DFT results

At the r2SCAN level, the (110) surface of Mg3BN3 (space group P4/mmm) (4.4 Å film) shows an ionization potential of 4.29 eV.
According to optB88-vdW, Al_Ge in vanadium iridium germanide V6IrGe (space group Pm-3, no. 200) (site fraction 1/4) (remark: doubtful: it includes the strain energy of another functional's geometry) has an energy of substitution of 0.28 eV.
According to SCAN0, Fe_Sb (site 2 of 3) in SbTe (space group P-3m1, no. 164) (site fraction 1/24) has a maximum local spin moment of 3.803 Bohr magnetons.
At the PBEsol level, Ba2Au4ZnGe3 (space group P-4m2) shows an electronic density of states near the Fermi level (within about 0.4 eV) of 0.446 states/eV per atom.
At the LAK level, a neutral Al-on-Ta antisite in HfTaAl4 (space group F-43m) (24-atom cell, from the pure elements) shows an energy of formation of 1.54 eV.
According to PBEsol+SOC, half-Heusler GdPdBi has a net spin moment of 2.32 μB per atom.
According to mTASK, the palladium thallium chloride PdTl2Cl6 (space group Fm-3m, no. 225) has a CBM effective mass of 1.10 m_0.
According to rSCAN, MnSnNi6 intermetallic (space group Fm-3m, no. 225) has a net spin moment of 0.76 μB per atom.
At the MS1 level, Hf3Ti4C2N5 (space group R3m, no. 160) shows an electronic density of states near the Fermi level (within about 0.4 eV) of 0.320 states/eV per atom.
At the HSE06 level, the (100) face of cesium thallium niobium telluride CsTl2NbTe4 (space group I-42m, no. 121) (12.3 Å thick layer) shows a surface energy of 0.12 J/m^2.
At the PET-MAD-S 1.6 (machine-learned potential) level, SrScCuSSe2 (space group Cmcm, no. 63) shows an average volume per atom of 21.7 Å^3/atom.
According to r2SCAN+D3(BJ)-ATM+SOC, the (110) surface of ZnPo (space group F-43m) (11.1 Å film) has an ionization potential of 4.34 eV.
At the PBEsol level, the (001) surface of Sc4OsCl4 (space group C2/c) (12.1 Å film) shows an E_vac − EF of 3.37 eV.
At the PBEsol level, SrCu3 intermetallic (space group P6_3/mmc, no. 194) shows a formation enthalpy of -0.04 eV/atom.
At the r2SCAN level, O_S (site 2 of 3) in lanthanum sulfide LaS2 (space group Pnma, no. 62) (site fraction 1/32) shows an energy of substitution of -0.74 eV.
At the SCAN+rVV10 level, V_Sc[0] (6-fold site) in yttrium scandium copper sulfide YSc4CuS8 (space group R3m, no. 160) (28-atom supercell, elemental reference states) (remark: doubtful: it includes the strain energy of another functional's geometry) shows an energy of formation of 8.47 eV.
At the r2SCAN+SOC level, Pd3Au3Ag3In4Sn2 (space group R3, no. 146) (remark: doubtful: it includes the strain energy of another functional's geometry) shows a formation enthalpy of -0.22 eV/atom.
At the PBEsol level, CdMg2HgS3Se (space group Amm2) shows a formation enthalpy of -0.86 eV/atom.
According to HSE06, a neutral Al vacancy in MoCo2Al (space group P4/mmm) (32-atom cell) has an electronic density of states near the Fermi level (within about 0.4 eV) of 0.359 states/eV per atom.
At the TM level, V_P[0] (site 1 of 4) in indium gallium phosphide InGa5P6 (space group Pmm2, no. 25) (24-atom supercell, elemental reference states) (remark: doubtful: it includes the strain energy of another functional's geometry) shows an energy of formation of 3.51 eV.
At the HSE06 level, Mn_Al in fluorite-type PtAl2 (space group Fm-3m, no. 225) (site fraction 1/16) (remark: doubtful: it includes the strain energy of another functional's geometry) shows an energy of substitution of 0.92 eV.
At the vdW-DF2 level, the (100) surface of CdHg2S3 (space group I-4m2) (8.3 Å film) shows a conduction band minimum below the vacuum level of 5.18 eV.
According to PBEsol, the barium vanadium nickel arsenide BaVNiAs2 (space group I-4m2, no. 119) has an average volume per atom of 20.3 Å^3/atom.
At the r2SCAN+D3(BJ) level, Sc2In4Te3S5 (space group Pm) shows a formation enthalpy of -1.02 eV/atom.